DFT results

rock salt GaN with Mg on 4.17% of the cation sites and Ti on 4.17% of the cation sites, stress-free, one quasi-random Ga44Mg2Ti2N48 cell by LDA (remark: not checked against measurements) -> a-axis length 4.189 Å
m-zirconia, missing Zr atom adjacent to the H interstitial (V(Zr)–H(i)), net charge -3 e by r2SCAN (remark: such values missed their lab check) -> initial-state O 1s core-level binding energy shift relative to the pristine crystal for an atom 3.1 Å from the defect center -0.96 eV, initial-state contribution to the O 1s XPS binding-energy shift from the pristine crystal, averaged over 2 atoms 3.4 Å from the defect centre -0.41 eV, initial-state O 1s core-level binding energy shift relative to the pristine crystal for an atom 3.8 Å from the defect center -0.36 eV
oxygen vacancy in amorphous indium–gallium–zinc oxide (In:Ga:Zn atomic ratio 2:1:2), average of O sites with first-shell composition Ga2Zn1 by r2SCAN (remark: a learned potential made the glass; not checked against measurements) -> ΔE vs the average O site for the +2 charge state 0.46 eV
gas-phase dissociative electron attachment e⁻ + Ta(NtBu)Cl → Ta(NtBu) + Cl⁻ by B2GP-PLYP-D3(BJ)//ωB97X-D3(BJ) (remark: not checked against measurements) -> E_th (thermochemical, 0 K) 1.00 eV
amorphous Si3N4 surface with 4.3 NH2 nm⁻² and 4.3 NH nm⁻², reaction NH2* + EtOH → OEt* + NH3 (EtOH = ethanol), in-plane cell area 1.16 nm² by optB88-vdW//r2SCAN+rVV10 (remark: not checked against measurements; its edge-sharing tetrahedra may be unusually reactive; one patch of a glass that a learned potential made; the slab has a lower form) -> E(adsorbed products) − E(separated reactants) -1.29 eV, ΔE, separated reactants → separated products -0.76 eV, desorption energy E_des of the gas-phase product 0.53 eV
α-quartz silica in P3_221, no. 154, S dopant on an O site (S(O)), each chemical potential set to the energy per atom of the pure element by r2SCAN with HSE06 band edges (remark: not checked against measurements) -> formation energy ΔE_f with the Fermi level at the center of the bandgap 4.21 eV, lowest-formation-energy charge state at midgap 0.00 e
amorphous In-Ga-O with In:Ga = 1:2, Ga atom (bonded to 4 O at 1.85 to 1.93 Å), pristine, quenched model 2 by r2SCAN (remark: such values missed their lab check; a learned potential made the glass) -> gallium-71 quadrupolar coupling C_Q 15.1 MHz, asymmetry parameter of the nuclear quadrupole interaction 0.84
electron-impact cracking of Rh(OH)3 gas to Rh(OH)2⁺ + OH + 2e⁻ by B2GP-PLYP-D3(BJ)//ωB97X-D3(BJ) (remark: not checked against measurements; a ground state's spin is unsure) -> E_th (thermochemical, 0 K) 11.88 eV
diamond cubic silicon in Fd-3m, no. 227, substitutional Au dopant adjacent to the H interstitial (Au(Si)–H(i)), charge -1, spin 1/2, about C1 symmetry, nucleus: Si with 4 Si at 2.36 to 2.37 Å, 5.95 Å from the atom with the most spin by DD-PBE0 on HSE06 geometries (remark: the isotropic part lacks core polarization) -> ²⁹Si isotropic hyperfine coupling constant -15.8 MHz, axial component b of the ²⁹Si hyperfine tensor (A∥ = a + 2b) -3.90 MHz
uncovered Ir(111) surface, reaction ZnEt* → Zn* + Et* (further dissociation; following ZnEt2 → ZnEt* + Et*; the grafted Zn is bonded to three Ir of the surface), in-plane supercell area 1.02 nm² by r2SCAN+rVV10 -> zero-point correction to the activation barrier -0.02 eV, zero-point vibrational contribution to the energy of reaction 0.00 eV
Al2Ca in Fd-3m, no. 227, chemical (antisite) disorder, degree of long-range order η = 0.01, 1 for perfect order, 0 for a random alloy by LDA on PBEsol geometries (remark: the lattice partly rebuilt itself on relaxing; a cell changed shape, which a film might not allow) -> Fermi-level DOS per atom 0.49 states/(eV atom), total energy per atom referenced to the perfect lattice 0.222 eV atom⁻¹
electron-attachment-induced NH3 loss from gas-phase AlCl3(NH3) giving AlCl3⁻ by CCSD(T)//ωB97X-D3(BJ) (remark: not checked against measurements) -> E_th (thermochemical, 0 K) 0.25 eV
aluminum nitride (AlN) in P6_3mc, no. 186, arsenic on an aluminum site at an I1-type (0001) stacking fault, net charge 0 e by HSE06 on r2SCAN geometries (remark: not checked against measurements; a lower structure may be missing) -> ΔE_seg (site adjacent to the fault plane, nearest position, negative = segregation favored) -0.276 eV
clean Ge(100)-p(2×2) surface with asymmetric dimers, Hf atom (in Cl3Hf; bonded to 3 Cl, and to 2 Ge of the surface) of the adsorbed product of the step HfCl4 → HfCl3* + Cl*, surface concentration Γ = 0.78 nm⁻² by r2SCAN+rVV10 (remark: the product may have lower forms) -> shortest Hf–Cl bond 2.29 Å, longest Hf–Cl bond 2.44 Å, min. Hf-Ge bond length (to surface) 2.63 Å, maximum Hf–Ge bond distance to the substrate 3.02 Å, vertical offset Δz from the highest non-H atom of the pre-adsorption surface 1.3 Å
reaction Mo(EtCp)* + H* → Mo* + EtCpH* on Mo(110), EtCpH: 1-ethylcyclopentadiene by harmonic transition-state theory on RPBE//rev-vdW-DF2 (remark: the saddle is only one stage's, and another may be higher; DFT didn't follow the whole path) -> 200 °C forward rate constant per site at unit coverages, log10(k/s⁻¹) -6.4, 300 °C forward rate constant per site at unit coverages, log10(k/s⁻¹) -3.0, 400 °C forward rate constant per site at unit coverages, log10(k/s⁻¹) -0.7, log10 of the reverse rate constant in s⁻¹ at 300 °C, per site at unit coverages 2.7
hydroxylated (010) face of beta-Ga2O3 bearing 5.8 terminal and 5.8 bridging OH groups per square nanometer, C atom (in C2H5S; bonded to 2 H, C and S) of the adsorbed product of the step OH* + EtSH → SEt* + H2O, surface concentration Γ = 0.73 nm⁻² by HSE06 ΔSCF on r2SCAN+rVV10 geometries (remark: not checked against measurements; the product may have lower forms) -> core-level C 1s binding-energy shift (relative to C bonded to 2 H, C and S in gaseous EtSH) -1.32 eV
an isolated pair of neutral Mo and Pt atoms, lowest electronic state found, head-on collision, by centre-of-mass energy by scalar-relativistic ωB97M-V (remark: not checked against measurements) -> r_min at 300 eV 0.959 Å, r_min at 1000 eV 0.728 Å, r_min at 3000 eV 0.533 Å
InGaZnO4 with an amorphous structure, O atom (neighbours Ga at 1.85 Å (which has 4 O), Ga at 1.86 Å (4 O), In at 2.13 Å (4 O); 2.95 Å from the defect) at an O vacancy (charge 0; the missing O was bonded to 3 In and 1 Ga; nearest metals In at 1.5 Å, In at 2.1 Å, Ga at 2.5 Å, In at 2.8 Å and Ga at 3.5 Å) by HSE06 on r2SCAN geometries (remark: such values missed their lab check; a learned potential made the glass) -> ¹⁷O C_Q 6.64 MHz, asymmetry parameter of the nuclear quadrupole interaction 0.39
single copper adatom on Ru(0001) whose surface layer is a quarter Pd by transition-state theory on r2SCAN+rVV10 (remark: not checked against measurements; the added element's arrangement is assumed) -> per-path rate constant for hopping in the lowest-barrier direction at 25 °C 1e+07 s⁻¹, per-path rate constant for hopping in the lowest-barrier direction at 100 °C 1.2e+08 s⁻¹, per-path rate constant for hopping in the lowest-barrier direction at 250 °C 1.9e+09 s⁻¹, per-path rate constant for hopping in the lowest-barrier direction at 400 °C 9e+09 s⁻¹
breaking of the Si-O bond in a cluster model of SiO2, Si(OSiH3)F2-OSiH3, on reaction with HF in the aqueous phase, 1 M etchant, 2 more waters treated explicitly, associative channel by r2SCAN-D4/SMD//B3LYP-D4 (remark: this method missed its lab check; rough, as its top isn't a saddle) -> Gibbs energy of activation at 25 °C taken as the largest increase from the reactants or any preceding minimum 36.5 kJ/mol, base-10 logarithm of the per-bond Eyring rate in s⁻¹ at 25 °C and an etchant concentration of 1 mol L⁻¹ 6.4
O vacancy in a sandwich of monoclinic ZrO2(010) between TiN(001) electrodes, 2.0 Å from the outermost atomic plane of the electrode at interface 1, coordinated by 1 Ti and 2 Zr, 9.2×10¹³ cm⁻² by LAK (remark: one site in one model; not checked against measurements) -> defect formation energy at the electrode Fermi level, referenced to O2 molecules 5.99 eV, energy to transfer this site's O onto an already vacant N site of the electrode (negative if energetically favourable) 1.52 eV, ΔE(O: this site → nearer interface), negative if favorable 0.42 eV
gaseous SiH3CH2SiH2Me⁺, doublet, cation of: 1,3-disilabutane by ωB97X-D3(BJ) -> Hirshfeld group charge of CH3 0.10 e, Hirshfeld group charge of SiH2 0.39 e, Hirshfeld group charge of CH2 0.11 e, Hirshfeld group charge of SiH3 0.39 e, Hirshfeld spin population on the CH3 group 0.15, Hirshfeld spin population on the SiH2 group 0.12
pair of neutral He and Rh atoms in vacuum, state: lowest found, energy reference: free atoms by scalar-relativistic Hartree-Fock (remark: not checked against measurements) -> interatomic potential at 1.3 Å 4.605 eV, interatomic potential at 1.4 Å 3.151 eV, interatomic potential at 1.5 Å 2.121 eV, interatomic potential at 1.6 Å 1.474 eV, interatomic potential at 1.8 Å 0.797 eV, interatomic potential at 2 Å 0.492 eV
unsupported 6-cation-layer slab model of the brookite TiO2 (100) surface, indices for (a, b, c) = (9.2, 5.4, 5.1) Å, 4 H2O(ads) per 28 Å² on each side by LDA on r2SCAN+rVV10 geometries (remark: not checked against measurements; these methods wrongly put other TiO2 phases below rutile) -> energy relative to bulk rutile (P42/mnm) and isolated H2O at 0 K -545.2 meV per cation, total energy of the uncleaved crystal relative to that of bulk rutile (space group P42/mnm) -31.7 meV per cation